single Ge-for-Mo substitution 2.4 Å under the terminating Si plane of Mo$_{3}$Si(110) by BEEF-vdW on rescaled rev-vdW-DF2 geometries (remark: the same calculation in rev-vdW-DF2 missed its lab check on pure metals) => E$_{f}$(Ge_Mo) with respect to solid Ge and Mo 1.77 eV, ΔE$_{seg}$ (this site minus the equivalent site at 4.1 Å depth) 0.04 eV
Sb substituting for one Al atom in the top layer of Al/Co-terminated CoAl(110) by BEEF-vdW on rescaled rev-vdW-DF2 geometries (remark: the same calculation in rev-vdW-DF2 missed its lab check on pure metals) => formation energy of substitutional Sb at the Al site relative to SbH$_{3}$(g) − 3/2 H$_{2}$(g) and Al(s) -1.63 eV, ΔE$_{seg}$ (this site minus the equivalent site at 4.1 Å depth) -2.44 eV
Zn_Mo in MoSi$_{2}$(112) (tetragonal, Si-terminated, site depth 3.1 Å) by r²SCAN+rVV10 on rescaled rev-vdW-DF2 geometries (remark: the same calculation in rev-vdW-DF2 missed its lab check on pure metals) => E$_{f}$(Zn_Mo) with respect to solid Zn and Mo 3.24 eV, ΔE$_{seg}$ (this site minus the equivalent site at 5.0 Å depth) -0.47 eV
Rh(100) slab with a single S-for-Rh substitution at 3.7 Å depth by RPBE on rescaled rev-vdW-DF2 geometries (remark: the same calculation in rev-vdW-DF2 missed its lab check on pure metals) => reaction energy for substituting S for Rh, consuming H$_{2}$S(g) and releasing H$_{2}$(g) and Rh(s) 1.60 eV
Ti in place of one Ni atom 0.7 Å below the Si-terminated NiSi2(111) surface by BEEF-vdW on rescaled rev-vdW-DF2 geometries (remark: the same calculation in rev-vdW-DF2 missed its lab check on pure metals) => E$_{f}$(Ti_Ni) vs. solid Ti and FM bulk Ni 0.99 eV
Si-terminated CoSi$_{2}$(111) surface with one Si atom at 6.1 Å depth replaced by Sc by BEEF-vdW on rescaled rev-vdW-DF2 geometries (remark: the same calculation in rev-vdW-DF2 missed its lab check on pure metals; the thin clean slab is slightly more stable with its upper planes slid) => E$_{f}$(Sc_Si) with respect to solid Sc and Si 0.35 eV
Ta in place of one Al atom 2.7 Å below the Al-terminated γ-TiAl(110) surface, indices of the four-atom cell by rev-vdW-DF2 (remark: this method missed its lab check on pure metals) => E$_{f}$(Ta_Al) with respect to solid Ta and Al 1.14 eV, ΔE$_{seg}$ (this site minus the equivalent site at 5.5 Å depth) 0.10 eV
Ru substituting for one Ti atom at a depth of 1.0 Å in Si-terminated C54 TiSi$_{2}$(111), axes chosen so that a < b < c by rev-vdW-DF2 (remark: this method missed its lab check on pure metals; the clean surface is partly reconstructed) => E$_{f}$(Ru_Ti) with respect to solid Ru and Ti -0.03 eV, ΔE$_{seg}$ (this site minus the equivalent site at 4.7 Å depth) -0.77 eV
Cl replacing one Si atom at a depth of 0.6 Å in Ni-terminated δ-Ni$_{2}$Si(100), off-site relaxation of Cl, indices for a cell with b < a < c by RPBE on rescaled rev-vdW-DF2 geometries (remark: the same calculation in rev-vdW-DF2 missed its lab check on pure metals; the clean slab may be magnetic) => Cl_Si defect formation energy with chemical potentials fixed by gas-phase HCl minus ½ H$_{2}$ for Cl and the elemental solid for Si 1.08 eV
one Si dopant at a first-layer Mo lattice site of the Mo(111) slab by BEEF-vdW on rescaled rev-vdW-DF2 geometries (remark: the same calculation in rev-vdW-DF2 missed its lab check on pure metals) => E$_{f}$(Si_Mo) with respect to solid Si and Mo -1.56 eV, ΔE$_{seg}$ (this site minus the equivalent site at 5.2 Å depth) -1.45 eV
Sb in place of one Si atom 5.3 Å below the Si-terminated ZrSi2(021) surface, axes c < a < b by r²SCAN+rVV10 on rescaled rev-vdW-DF2 geometries (remark: the same calculation in rev-vdW-DF2 missed its lab check on pure metals) => formation energy of substitutional Sb at the Si site relative to SbH$_{3}$(g) − 3/2 H$_{2}$(g) and Si(s) -0.93 eV
O in place of one Ir atom 2.2 Å below the stepped Ir(211) surface, O relaxes off the site by rev-vdW-DF2 (remark: this method missed its lab check on pure metals; metastable, as the impurity lies over 1 eV lower away from the site) => reaction energy for substituting O for Ir, consuming H$_{2}$O(g) and releasing H$_{2}$(g) and Ir(s) 3.52 eV, ΔE$_{seg}$ (this site minus the equivalent site at 4.6 Å depth) -0.62 eV
Ga-doped stepped Ru(10$\bar{1}$5) (one dopant atom on the Ru site 3.9 Å below the surface) by RPBE on rescaled rev-vdW-DF2 geometries (remark: the same calculation in rev-vdW-DF2 missed its lab check on pure metals) => formation energy of substitutional Ga at the Ru site relative to GaH$_{3}$(g) − 3/2 H$_{2}$(g) and Ru(s) -1.27 eV
Sn substituting for one Al atom in the top layer of Al/Ni-terminated NiAl(110) by RPBE on rescaled rev-vdW-DF2 geometries (remark: the same calculation in rev-vdW-DF2 missed its lab check on pure metals) => substitution energy referenced to solid α-Sn and solid Al 0.06 eV, ΔE$_{seg}$ (this site minus the equivalent site at 4.2 Å depth) -1.60 eV
Sn_Ni in NiSi(111) (Ni/Si-terminated, site depth 0.5 Å), shortest axis b, longest axis c by rev-vdW-DF2 (remark: this method missed its lab check on pure metals; a host atom moved far off its site) => substitution energy (Sn taken from solid α-Sn, Ni returned to ferromagnetic solid Ni) 0.65 eV
substitutional Rh on the Ta site in amorphous Ni$_{50}$Ta$_{50}$, site-averaged by RPBE on r²SCAN geometries (remark: not checked against measurements; a learned potential made the glass; only 2 sites gave a value) => substitutional formation energy referenced to bulk Rh and bulk Ta -0.85 eV